Simulation summary

r2SCAN gives the Mn_Ru-C_i pair in hexagonal Ru [No. 194] (96-site supercell, pair separation 1.97 Å, 4 common host neighbors, C coordinated by 5 Ru) (remark: the functionals find different magnetic states) a magnetic moment on the Mn atom of 3.01 μB and a magnetic moment on the C atom of 0.04 μB.